{"compound": "isolated slab with 8 metal-atom layers built from bulk P42/nmc Hf0.5Zr0.5O2 in the (100) orientation", "system": "indexed on a 3.6 × 3.6 × 5.2 Å cell, Hf and Zr in alternate planes, with 1 NH3 taken up on each face per 37 Å² cell", "method": "r2SCAN+rVV10", "remark": "not checked against measurements; it may have no barrier to the lower form; only metastable", "surface energy (mean of both faces, relative to the crystal and free NH3 at 0 K) [J/m2]": 1.17, "energy relative to the bulk monoclinic (P21/c) phase and free NH3 at 0 K [meV per cation]": 434.4, "energy above the lowest structure found for this film [meV per cation]": 25}
{"compound": "Si(111), with one Cl on each top Si atom", "system": "surface Si atom (bonded to Cl and 2 Si, and to O of the adsorbate; 1.8 Å below the adsorbate-free surface's top heavy atom) beside reacted H2O2 (split into H2O (with no bond to the surface) and O (on Si)), coverage 0.87 per nm²", "method": "HSE06 ΔSCF on r2SCAN+rVV10 geometries", "remark": "other products may be lower", "core-level Si 2p3/2 binding energy (from the vacuum level of the adsorbate-free surface, calibrated to one measured line) [eV]": 106.59, "core-level Si 2p3/2 binding-energy shift (relative to the substrate's own line) [eV]": 1.37}
{"compound": "alpha-gallium(III) nitride", "system": "Ge–vacancy complex (Ge_Ga–V_N), net spin 1 μB at charge +1 and 0 μB at charge 0", "method": "r2SCAN", "remark": "this method missed its lab check", "transition level above valence band (+1/0) [eV]": 1.92, "transition level below conduction band (+1/0) [eV]": 0.45}
{"compound": "bare (111)-oriented iridium surface", "system": "ordered monolayer of the alkyne C10H18 (R-C≡CH → RCC* + ½ H2, R = octyl), 3.93 molecules per nm², 1 per cell", "method": "optB88-vdW on rev-vdW-DF2 geometries", "remark": "not checked against measurements; noisy by about 0.05 eV", "work function of the uncoated surface [eV]": 5.77}
{"compound": "single interstitial Sb atom in a-Ni55W45", "system": "relaxed from the largest voids, mean over sites", "method": "r2SCAN", "remark": "a learned potential made the glass", "Bader charge of Sb (at rest) [e]": -0.08, "Bader volume of Sb (at rest) [Å³]": 17.6, "magnetic moment of Sb (at rest) [μB]": 0, "distance from Sb to its nearest atom (at rest) [Å]": 2.44}
{"compound": "bare (0001)-oriented titanium surface", "system": "O atom (bonded to 3 Ti of the surface; one of 2 alike) of reacted RuO4 (split into ORu (on Ti) and 3 × O (on Ti)), coverage 0.84 per nm²", "method": "r2SCAN ΔSCF on r2SCAN+rVV10 geometries", "remark": "not checked against measurements; other products may be lower", "core-level O 1s binding-energy shift (relative to O bonded to Ru in gaseous RuO4, after adding the adsorbate-free surface's work function) [eV]": -4.34, "initial-state part of the O 1s shift (relative to O bonded to Ru in gaseous RuO4, after adding the adsorbate-free surface's work function) [eV]": -1.79, "final-state (screening) part of the O 1s shift (relative to O bonded to Ru in gaseous RuO4, after adding the adsorbate-free surface's work function) [eV]": -2.55}
{"compound": "monoclinic ZrO2", "space_group": "P21/c", "system": "Ag on Zr's site, charge -3", "method": "r2SCAN", "Bader charge of O (one atom 2.3 Å from the defect's centre, the lower in value of 2 sorts there) [e]": -1.30, "Bader charge of O (mean over 2 atoms 2.3 Å from the defect's centre, the higher in value of 2 sorts there) [e]": -1.23, "Bader charge of O (mean over 3 atoms 2.5 Å from the defect's centre, the lower in value of 2 sorts there) [e]": -1.31, "Bader charge of O (one atom 2.5 Å from the defect's centre, the higher in value of 2 sorts there) [e]": -1.25, "Bader charge of Zr (one atom 3.3 Å from the defect's centre) [e]": 2.64, "Bader charge of Zr (mean over 3 atoms 3.4 Å from the defect's centre) [e]": 2.65}
{"compound": "h-boron nitride", "space_group": "#194", "system": "Be–Si complex (Be_B–Si_B), at the measured lattice, charge +1, spin 1/2, about C1 symmetry, nucleus: Be with 3 N at 1.55 to 1.58 Å, part of the defect, 1.58 Å from the atom with the most spin", "method": "HSE06", "net p spin on the atom (in its PAW sphere) [electrons]": -0.006}